First-principles data

formula	system	theory	remark	solution energy (taking up rutile TiO2 and giving off monoclinic HfO2) [eV per Ti]
vacuum-separated Hf0.5Zr0.5O2 (101) slab containing 6 cation planes and constructed from the tetragonal structure (space group P42/nmc)	indexed on a 3.6 × 3.6 × 5.2 Å cell, Hf and Zr in alternate planes, with 2 H2O taken up on each face, doped with 1 Ti for Hf per 45 Å² cell, dopants in the second cation layer at the face with the higher vacuum level before doping	r2SCAN+rVV10	not checked against measurements	0.006